First-principles data

TiCuAl5 [P4/mmm] by SCAN => atomic volume 15 A^3/atom
delta′-NbN [P63/mmc], +0.75% uniaxial strain along [1-100] by PBEsol+DMFT => calculated energy band gap 0.0 eV; vs measured: unstrained NbN (phase not stated): band gap 0 eV (a metal, no gap)
FeCoPt2Ni4 [C222, no. 21] by r²SCAN => net magnetization 1.1 Bohr magnetons per atom
RuSi2Al6 [P-62m] by r²SCAN => DOS near EF (about ±0.2 eV) 0.285 states/eV per atom
Ca2PtAuP2 [Amm2] by r²SCAN+SOC => atomic volume 20 A^3/atom
ordered LiIn0.5Al0.5SSe [C2, no. 5] by GGA-PBEsol => static dielectric constant κ 8
In2Al3As3Bi2 [Imm2, no. 44], on the lattice of In2Al3As3Sb2 by HSE => calculated minimum direct band gap 0.433 eV
MgZn5S2Se4 [Cm], -0.5% uniaxial strain along [001] by GGA-PBEsol => atomic volume 22 A^3/atom
V8Au [I4/mmm, no. 139], +1% biaxial strain in the (001) plane by GGA-PBEsol (remark: without LO-TO splitting) => highest optical phonon frequency at Γ 336 1/cm
titanium monosilicide [P63/mmc, no. 194] by HSE => formation energy per atom -0.5 eV atom⁻¹; vs measured: TiSi (Pnma): formation enthalpy -164.6 kJ/mol (298 K)
Y3Ru2Ni [P4/mmm, no. 123], -1% biaxial strain in the (110) plane by HSE => atomic volume 19 A^3/atom
Nb3Al5 [Cmmm, no. 65] by PET-OMAD-S (machine-learned potential) => atomic volume 16 A^3/atom
SrMn2Sb2 [P-3m1, no. 164], -1% biaxial strain in the (0001) plane by HISS (remark: not the ground state; doubtful: it relaxed to a cell whose proportions differ from the given one's by over 8%) => calculated energy band gap 0.3 eV
NbRuPd [P63/mmc, no. 194] by HSE => DOS near EF (about ±0.2 eV) 0.451 states/eV per atom
ordered Mg0.2Cd0.2Hg0.6S [R3m, no. 160] by HSE => formation energy per atom -0.6 eV atom⁻¹
Rb2KTeH [P4/mmm, no. 123], +3% uniaxial strain along [100] by SG4 => lowest optical-branch frequency at the BZ center (negative for an imaginary mode) 31.44 1/cm, average high-frequency dielectric constant 4.030, long-wavelength refractive index n∞ averaged over polarisation directions 2.008
ordered Rb0.5K0.5ZnP [P-3m1, no. 164] by r²SCAN => hole effective mass (harmonic mean over directions) 0.222 m₀
Zr2AgAuZn2 [P-6m2], at 7.5 GPa by HISS => lowest optical-branch frequency at the BZ center (negative for an imaginary mode) 86.68 1/cm
ordered YIn0.5Ga0.5N2 [Amm2, no. 38] by r²SCAN (remark: without LO-TO splitting) => highest optical phonon frequency at Γ 598 1/cm
Cs3HF2 [P-3m1, no. 164] by GGA-PBEsol (remark: doubtful) => hole effective mass (harmonic mean over directions) 7.585 m₀
NbMoSSe3 [P3m1, no. 156] by rVV10 => elastic stiffness c33 57.73 GPa, elastic stiffness c44 9.40 GPa, νH 0.281
ordered NbSe0.75S0.25 [P-6m2, no. 187], at 10 GPa by r²SCAN => lowest optical-branch frequency at the BZ center (negative for an imaginary mode) 94.59 1/cm
ZrNbAl [I4/mmm, no. 139] by GGA-PBEsol => DOS near EF (about ±0.4 eV) 0.824 states/eV per atom, frequency of the highest optical mode at Γ in the computed cell 337.8 1/cm
KCdSbBr3Cl3 [P1, no. 1] by GGA-PBEsol => polycrystalline shear modulus in the Voigt-Reuss-Hill approximation 4.94 GPa, Hill-averaged Young's modulus 13.18 GPa, frequency of the highest optical mode at Γ in the computed cell 224.9 1/cm, KCdSbCl6–KCdSbBr6 mixing energy (P312 endmembers as reference) -0.297 meV per atom, νH 0.335, longitudinal wave velocity of the polycrystalline aggregate 2.381 km/s